Simulation summary

orthorhombic Cd2Ni3SiTi3 in Amm2, No. 38 by MACE-MPA-0 (machine-learned potential) (remark: doubtful: the cell and its end members may not have kept one structure) → excess enthalpy over a mechanical mixture of P-62m TiNiCd and P-62m TiNiSi -16.73 meV/atom
orthorhombic CdNi3Si2Ti3 in Amm2, No. 38 by DFT (PBEsol) (remark: doubtful: the cell and its end members may not have kept one structure) → excess enthalpy over a mechanical mixture of P-62m TiNiCd and P-62m TiNiSi 7.106 meV/atom